Calculated properties

NbAsO4 (Pna21)
functional: r2SCAN
NN As–O separation: 1.77 Å
NN Nb–O separation: 1.84 Å

V2Fe3Al (P4/mmm)
functional: r2SCAN
NN V–Fe separation: 2.42 Å
NN Fe–Al separation: 2.52 Å

LaGdO2I2 (P4mm)
functional: r²SCAN+rVV10
NN Gd–O separation: 2.30 Å
NN La–O separation: 2.37 Å
NN Gd–I separation: 3.42 Å
NN La–I separation: 3.44 Å

Zr5Cr intermetallic (P4/mmm)
functional: r2SCAN
NN Zr–Cr separation: 2.96 Å
closest Zr–Zr contact distance: 3.12 Å

Zr4BS3 (Cmmm)
functional: r2SCAN
NN Zr–B separation: 2.32 Å
NN Zr–S separation: 2.61 Å

TaVRhPt (Pmmm)
functional: r2SCAN
NN Ta–Rh separation: 2.75 Å
NN V–Pt separation: 2.75 Å

YMnCoGe2 (I-4m2)
functional: r2SCAN
NN Co–Ge separation: 2.42 Å
NN Mn–Ge separation: 2.42 Å
NN Y–Ge separation: 3.09 Å

Sr2MnPaO6 (strontium manganese protactinium oxide) (I4/mmm)
functional: r²SCAN+U
NN Mn–O separation: 1.92 Å
NN Pa–O separation: 2.11 Å
NN Sr–O separation: 2.88 Å

PrMnGe (P4/nmm)
functional: r2SCAN
NN Mn–Ge separation: 2.64 Å
NN Pr–Ge separation: 3.14 Å

MgVRh2 intermetallic (P4/mmm)
functional: r2SCAN
NN V–Rh separation: 2.59 Å
NN Mg–Rh separation: 2.70 Å

Ag2Te3 (silver telluride) (R-3m)
functional: r²SCAN+rVV10
NN Ag–Te separation: 2.86 Å

Y2AgZn5 intermetallic (Cmcm)
functional: r2SCAN
closest Zn–Zn contact distance: 2.47 Å
NN Ag–Zn separation: 2.55 Å
NN Y–Zn separation: 3.04 Å